- reaction CHC(O)CHCC* + O* → CCCHC(C)O* + OH* on the Rh(100) surface: optB88-vdW//rev-vdW-DF2 (remark: the same calculation in rev-vdW-DF2 missed its lab check) activation barrier from the separately adsorbed reactants 0.87 eV
- reaction Mo((CH3)3CN)2Cl2* + O* → Mo(CH3C(CH2)(CH3)N)((CH3)3CN)Cl2* + OH* on Mo(110) precovered with 9.1 O per nm², surface cell area 1.75 nm²: RPBE//rev-vdW-DF2 (remark: an adsorbed state may be short-lived; it may split as it lands) activation barrier from the separately adsorbed reactants 2.12 eV